DFT results

With PBEsol, we obtain for the band of the antisymmetric Ge-H stretch of GeH3 bonded to Si (one mode per cell) at the reacting site after the step GeH4(g) → GeH3* + H* (at the two atoms of one dimer (bare Si and bare Sn)) on clean Si(001)-2×1 (2.4 nm² cell) (remark: not checked against measurements; the product may have lower forms) an infrared band strength per cell for out-of-plane polarisation of 0.0 km/mol.
Calculations on the band of the Hf-O stretch of OH bonded to two Hf (one mode per cell) at the reacting site before the step O-H* + O-MoO2Cl* → (O)2MoO2* + HCl (earlier: MoO2Cl2 binds at O-H and loses Cl as HCl) on hydroxylated m-HfO₂(1̄11) with 2.3 terminal and 2.3 bridging OH groups per nm² (supercell cross-section 1.3 nm²) with rev-vdW-DF2 (remark: not checked against measurements; other bonds also changed, which the equation doesn't show; less sure, as it couples to atoms that were held) yield an infrared band strength per cell for out-of-plane polarisation of 23 km/mol.
Calculations on the band of the O-H stretch of weakly hydrogen-bonded OH bonded to Si (the lower in wavenumber of 2 such; one mode per cell) at the reacting site before the step O-H* + Ru(EtCp)(dmpd) → O-Ru(dmpd)* + EtCpH (dmpd = 2,4-dimethylpentadienyl) on low-cristobalite SiO₂(101) (single-silanol coverage: 4.9 nm⁻²) (supercell cross-section 1.6 nm²) with PBEsol (remark: not checked against measurements) yield an infrared band strength per cell for out-of-plane polarisation of 15 km/mol.
With r2SCAN+rVV10, we obtain for the band of the O-H stretch of weakly hydrogen-bonded OH bonded to two Zn (the lower in wavenumber of 2 such; one mode per cell) at the reacting site before the step O-MoO2Cl* + H2O → O-MoO2(OH)* + HCl (earlier: MoO2Cl2 binds at O-H and loses Cl as HCl) on a-InGaZnO₄ surface at a coverage of 6.9 OH/nm² (supercell cross-section 1.2 nm²) (remark: not checked against measurements; one small patch, and a learned potential made the glass) an infrared band strength per cell for out-of-plane polarisation of 4.2 km/mol.
Calculations on the band of the antisymmetric Hf-N stretch of NH2 bonded to Hf (2 modes per cell) at the reacting site before the step N-H* + N-Hf(NH2)3* → (N)2Hf(NH2)2* + NH3 (earlier: HfCl4 binds at N-H and loses Cl as HCl, then NH3 replaces the grafted group's Cl with NH2, releasing HCl (three times)) on β-Si3N4(0001) with 6.0 NH2 and 6.0 NH per nm² (1.5 nm² cell) with rev-vdW-DF2 (remark: not checked against measurements; less sure, as it couples to atoms that were held) yield an infrared band strength per cell for out-of-plane polarisation of 1.0 km/mol.
Calculations on the band of the O-H stretch of hydrogen-bonded OH bonded to two Al (the higher in wavenumber of 2 such; one mode per cell) on a-Al₂O₃ surface at a coverage of 7.2 OH/nm² (supercell cross-section 1.1 nm²) with rev-vdW-DF2 (remark: not checked against measurements; one small patch, and a learned potential made the glass) yield an infrared band strength per cell for out-of-plane polarisation of 75 km/mol.
Calculations on the band of the bend of OH bonded to two Zr (the 2nd highest in wavenumber of 3 such; 3 modes per cell) at the reacting site before the step O-H* + MoO2Cl2 → O-MoO2Cl* + HCl on hydroxylated monoclinic ZrO2(001), with 7.5 bridging OH per nm² (1.1 nm² cell) with r2SCAN+rVV10 (remark: not checked against measurements) yield an infrared band strength per cell for out-of-plane polarisation of 40 km/mol.
With rev-vdW-DF2, we obtain for the band of the antisymmetric deformation of CH3 bonded to three Mo (the higher in wavenumber of 2 such; one mode per cell) at the reacting site after the step InMe3 → InMe2* + Me* on clean Mo(110) (supercell cross-section 1.1 nm²) (remark: not checked against measurements; the product may have lower forms) an infrared band strength per cell for out-of-plane polarisation of 0.3 km/mol.
Calculations on the band of the antisymmetric C-H stretch of CH3 bonded to three Ru (2 modes per cell) at the reacting site after the step OMe* → O* + CH3* (earlier: OMe is adsorbed alone) on clean Ru(0001) (supercell cross-section 1.0 nm²) with r2SCAN+rVV10 (remark: not checked against measurements; the product may have lower forms) yield an infrared band strength per cell for out-of-plane polarisation of 0.0 km/mol.
Calculations on the band of the bend of GeH bonded to three Si (2 modes per cell) at the reacting site before the step Si-H* + Hf(NEtMe)4 → Si-Hf(NEtMe)3* + HNEtMe on Si₀.₅Ge₀.₅(100)-(2×1) with the single dangling bond of every dimer atom passivated by H (supercell cross-section 1.2 nm²) with PBEsol (remark: not checked against measurements; one random arrangement of the alloy) yield an infrared band strength per cell for out-of-plane polarisation of 0.2 km/mol.
Calculations on the band of the antisymmetric deformation of CH3 bonded to N (mixed with the antisymmetric deformation of CH3 bonded to C; scissor of CH2 bonded to C and N; 7 modes per cell) at the reacting site after the step Hf(NEtMe)4 → Hf(NEtMe)3* + NEtMe* on Ge(100)-p(2×2) (clean, buckled dimers) (supercell cross-section 1.3 nm²) with rev-vdW-DF2 (remark: not checked against measurements; the product may have lower forms) yield an infrared band strength per cell for out-of-plane polarisation of 5.6 km/mol.